r²SCAN+rVV10 gives CCl2F2 (Fdd2) a formation enthalpy of -1.15 eV/atom. r²SCAN+rVV10 gives RbGeBr3 (Pna21) a formation enthalpy of -1.19 eV/atom. r2SCAN meta-GGA predicts that the (111) surface of half-Heusler MnNiSb (F-43m) has a surface energy of 1.38 J m-2. derived from r²SCAN and from diffusion Monte Carlo on cohesion (with LDA's fixed nodes) predicts that alpha-Mg2SiO4 has an E_coh/V (DMC) of 0.562 eV/Å³.